Crystal, Space group, Method, Volume per atom [Å³ per atom]
cubic Cs₂AgYI₆ (cesium silver yttrium iodide), Fm-3m, DFT-r2SCAN, 44.2